DFT results

compound; space group; method; result
RhIrAgCu; P3m1; DFT-PBEsol; "elastic stiffness c13 128.4 GPa; elastic stiffness c33 328.1 GPa; elastic stiffness c44 51.33 GPa; orientationally averaged unscreened plasma frequency 5.781 eV; ab-plane unscreened plasma frequency 6.012 eV; ħω_p,c 5.291 eV"
NiAs-type PtSb; -; AM05; θ_D^el 189.2 K